Computed values

Crystal  Space group  System  Functional  Result  measured
As12LaRu4  #204  in the LaRu4P12 lattice  PBEsol  calculated band gap 0.00 eV  unstrained As12LaRu4 (filled skutterudite, Im-3): band gap = 0 eV (a metal, no gap)
AlGa2N4Y  #6  -  r2SCAN+rVV10  calculated minimum direct band gap 2.364 eV  -
Cu3Ni2  #12  +2% equibiaxial strain in (001)  PBE  distance from Cu to its farthest first-shell neighbor 2.592 Å; strain component in the direction normal to (001) -2.162 %  -
Fe2Si2Zr  #139  -1.2% equibiaxial strain in (001)  LDA  density of electronic states g(E) within roughly 0.2 eV on either side of the Fermi level 0.894 states/eV per atom  -